| crystal | space group | functional | D_calc [g cm⁻³] | signed distance to the hull of all other phases (positive above) [meV per atom] |
|---|---|---|---|---|
| RbAsS2 | Cc | rev-vdW-DF2 | 3.00 | 30 |